DFT results

Calculations on BiGa3O6F2 (Cmmm) with optB86b-vdW yield a formation energy of -1.82 eV per atom.